gaseous SeO(OH)2, name: dihydroxooxoselenium; ωB97X-D3(BJ); Se Hirshfeld charge 0.59 e; Hirshfeld charge on the terminal O atom bonded to the central Se -0.41 e; Hirshfeld charge per hydroxo ligand -0.09 e
gaseous SeCl(NEtMe)⁺, doublet, cation of: chloro(ethylmethylamido)selenium; ωB97X-D3(BJ) (remark: the ion is at best metastable); Se Hirshfeld charge 0.46 e; Cl Hirshfeld charge 0.08 e; Hirshfeld partial charge on the ethylmethylamino group 0.46 e; Hirshfeld spin on Se 0.39; Hirshfeld spin on Cl 0.06; Hirshfeld spin population of the ethylmethylamido group 0.55
gaseous SeF6⁺, doublet, in loosely held pieces, cation of: selenium hexafluoride; ωB97X-D3(BJ); Se Hirshfeld charge 0.91 e; least positive Hirshfeld partial charge among the fluorine atoms -0.02 e; most positive Hirshfeld charge on a single F atom 0.15 e; Hirshfeld spin on Se 0.00; minimum Hirshfeld spin population on any F atom 0.00; max. Hirshfeld spin on any one F atom 0.99
gaseous SeCl(OMe), name: chloro(methoxo)selenium; ωB97X-D3(BJ); Se Hirshfeld charge 0.20 e; Cl Hirshfeld charge -0.12 e; total Hirshfeld charge of the OCH₃ ligand -0.09 e
gaseous SeH, name: selenium monohydride; ωB97X-D3(BJ); Se Hirshfeld charge -0.04 e; H Hirshfeld charge 0.04 e; Hirshfeld spin on Se 0.98; Hirshfeld spin on H 0.02
gaseous SeMe(SMe), name: (methanethiolato)(methyl)selenium; ωB97X-D3(BJ); Se Hirshfeld charge 0.03 e; net Hirshfeld charge on the Me ligand 0.00 e; Hirshfeld charge on the methanethiolato ligand -0.03 e
gaseous SeMe(vinyl)⁺, doublet, cation of: methyl(vinyl)selenium; ωB97X-D3(BJ); Se Hirshfeld charge 0.49 e; net Hirshfeld charge on the Me ligand 0.20 e; Hirshfeld group charge q(CH=CH₂) 0.31 e; Hirshfeld spin on Se 0.63; spin population on the CH₃ ligand from Hirshfeld analysis 0.06; Hirshfeld spin population on the ethenyl ligand 0.32
gaseous SeOBr2, name: dibromooxoselenium; ωB97X-D3(BJ); Se Hirshfeld charge 0.48 e; O Hirshfeld charge -0.32 e; Hirshfeld charge on each Br atom -0.08 e